Calculated properties

Q: What does SCAN give for Cd4PbSe4Te (Cm) (remark: doubtful: it includes the strain energy of another functional's geometry)?
A: The formation energy is -0.57 eV per atom.

Q: What does DFT-PBEsol give for NaAsSe2 (R-3m)?
A: The formation energy is -0.52 eV per atom.

Task: estimate the DFT (r2SCAN) result for MgSn8 (I4/mmm).
Answer: formation energy 0.18 eV per atom

Task: estimate the optPBE-vdW result for InScSeTe2 (R-3m).
Answer: formation energy -0.81 eV per atom

Task: estimate the r2SCAN+rVV10 result for NbNi2TiZn2 (P-3m1).
Answer: formation energy -0.29 eV per atom

Q: What does DFT (LDA) give for Sr2GaAuN (P4/mmm)?
A: The formation energy is -0.61 eV per atom.

Q: What does DFT (r2SCAN) give for CoKO2 (P4/nmm) (remark: not the ground state)?
A: The formation energy is -1.43 eV per atom.

Q: What does DFT (r2SCAN) give for La2Ru4Si3Zn (P-4m2)?
A: The formation energy is -0.68 eV per atom.

Task: estimate the hybrid DFT (HSE06) result for BaZn5 (P6/mmm).
Answer: formation energy -0.14 eV per atom

Task: estimate the BEEF-vdW result for C2GeMo4Si3Sr2 (I4mm).
Answer: formation energy -0.27 eV per atom

Task: estimate the PET-MAD-S 1.6 (machine-learned potential) result for In2Ga3P3Bi2 (R3m).
Answer: formation energy -0.17 eV per atom

Q: What does TM give for BiNaSr (F-43m)?
A: The formation energy is -0.66 eV per atom.

Task: estimate the AM05 result for C11b Ni2Ta (remark: doubtful: it includes the strain energy of another functional's geometry).
Answer: formation energy -0.34 eV per atom

Task: estimate the rev-vdW-DF2 result for AlHfZr6 (P-6m2).
Answer: formation energy -0.12 eV per atom

Task: estimate the hybrid DFT (HSE06) result for AsBi3Mg2 (C2).
Answer: formation energy -0.18 eV per atom

Task: estimate the DFT (r2SCAN) result for TiNbC (R3m).
Answer: formation energy -0.66 eV per atom

Q: What does DFT (LDA) give for CdSSe3Sn3 (R3m)?
A: The formation energy is -0.47 eV per atom.

Task: estimate the vdW-DF3-opt1 result for CVZr (C2/m).
Answer: formation energy -0.56 eV per atom

Q: What does MACE-MPA-0 (machine-learned potential) give for GeNi2Si5Sr2 (Amm2)?
A: The formation energy is -0.46 eV per atom.

Q: What does DFT-PBEsol give for Al3Cu2Sc2ZnZr (Amm2)?
A: The formation energy is -0.42 eV per atom.

Q: What does r2SCAN+D3(BJ)-ATM give for Br5Fr2Na3 (C2/m) (remark: doubtful: it includes the strain energy of another functional's geometry)?
A: The formation energy is -1.99 eV per atom.

Q: What does r2SCAN+D3(BJ) give for Al5P4Sb (Cm)?
A: The formation energy is -0.59 eV per atom.

Q: What does DFT (r2SCAN) give for Ca2RhCuGa (Imm2)?
A: The formation energy is -0.49 eV per atom.

Q: What does r2SCAN+SOC give for Ag4Au2CaSrY4 (Imm2)?
A: The formation energy is -0.52 eV per atom.

Task: estimate the rVV10 result for Ti2W3S4Se6 (P3m1).
Answer: formation energy -0.70 eV per atom

Q: What does DFT (LDA) give for ScSb3STe5 (Pm) (remark: doubtful: it includes the strain energy of another functional's geometry)?
A: The formation energy is -0.43 eV per atom.

Task: estimate the PET-MAD-S 1.6 (machine-learned potential) result for C2MoSi (R3m).
Answer: formation energy 0.19 eV per atom

Q: What does rVV10 give for F6NiSn2 (P-3)?
A: The formation energy is -2.19 eV per atom.

Q: What does DFT (r2SCAN) give for Ag5Ba2BiSe6 (C2/m)?
A: The formation energy is -0.85 eV per atom.

Task: estimate the LAK result for CaIPSr (R3m).
Answer: formation energy -1.67 eV per atom

Q: What does RPA@r2SCAN give for AuF6Fe (R-3)?
A: The formation energy is -1.57 eV per atom.

Q: What does PET-MAD-S 1.6 (machine-learned potential) give for AgTl2AlF6 (Fm-3m)?
A: The formation energy is -2.63 eV per atom.